Computed values

PBE+U gives orthorhombic Ba2CuCo2O5 in Immm, #71 a magnetic moment per atom of 0.0 μB per atom.